Calculated properties

Task: estimate the PBEsol ΔSCF on r²SCAN+rVV10 geometries result for an F atom (bonded to C, and to Hf of the surface) of intact adsorbed CH3F on a-HfO2 (6.7 OH/nm²) (θ = 0.84 nm⁻²) (remark: not checked against measurements; one small patch, and a learned potential made the glass).
Answer: F 1s XPS chemical shift referenced to the F atom bonded to C in the free CH3F molecule -0.75 eV

Task: estimate the rev-vdW-DF2 result for the reaction Ta(NH3)Cp(CO)3* → Ta(NH3)Cp(CO)2* + CO* on N-terminated ε-TaN(10-11) (remark: this method puts whole depositions too far uphill; a bond is so stretched that an adsorbate may be little more than its pieces; a pose with a barely broken bond is lower).
Answer: reaction energy with each species adsorbed separately -0.89 eV

Task: estimate the HSE06 on r²SCAN geometries result for an O atom (bonded to 2 In, 1 Ga and 1 Zn; 3.23 Å from the defect) at an O vacancy (charge 0; the missing O was bonded to 2 In and 1 Ga; nearest metals In at 1.3 Å, In at 1.9 Å, Ga at 2.6 Å, Zn at 3.1 Å and In at 3.9 Å) in amorphous phase of In-Ga-Zn-O with 4:1:1 cation stoichiometry (remark: such values missed their lab check; a learned potential made the glass).
Answer: ¹⁷O quadrupolar coupling constant C_Q 2.76 MHz

Q: What does r²SCAN give for a Zn atom (bonded to 4 O; 2.75 Å from the defect) at interstitial H (charge +1; as a hydroxyl; nearest metals Zn at 2.4 Å, Ga at 2.6 Å, Zn at 2.6 Å, Zn at 2.7 Å and In at 2.8 Å) in amorphous In-Ga-Zn oxide (In:Ga:Zn = 5:1:6) (remark: not checked against measurements; a learned potential made the glass; without the cell's charged background, about 0.2 eV higher per unit of positive charge; with the core hole its sign may differ)?
A: The initial-state Zn 1s binding energy relative to the average for zinc in the defect-free film is 0.16 eV and the defect-induced initial-state shift in the Zn 1s binding energy of the same atom is 0.10 eV.